First-principles data

formula & symmetry & case & method & ionization energy [eV] \\
\hline
(100)-oriented Al₂SnO₄ surface & #40 & - & r²SCAN & 6.74 \\
(102̄)-oriented BaZr₅O₁₁ surface & #14 & - & r²SCAN & 6.10 \\
Sr2AuBi & Fm-3m & (111) surface & r²SCAN & 2.91 \\
(110)-oriented Zn₃Ta₂O₈ surface & #15 & - & r²SCAN & 7.49 \\
(332̄)-oriented MgHg₁₂Cd₁₁O₂₄ surface & #12 & - & r²SCAN & 5.32 \\
(001)-oriented Ba₃Fe₂O₆ surface & #139 & - & r²SCAN & 3.27 \\
(0001)-oriented trigonal Bi₂Ge₂Te₅ surface & - & - & r2SCAN+D4 & 5.17 \\
(0001)-oriented InGeS₃ surface & #162 & - & r2SCAN+rVV10 & 6.50 \\
(100)-oriented LaScSe₃ surface & #62 & - & r2SCAN+rVV10 & 5.67 \\
(102)-oriented Ga₄SnAs₂S surface & #121 & - & r2SCAN+rVV10 & 5.13 \\
(100)-oriented MgZn₂S₃ surface & #36 & - & r²SCAN & 6.76 \\
(110)-oriented CaPbTe₂ surface & #123 & - & r2SCAN+rVV10 & 4.64 \\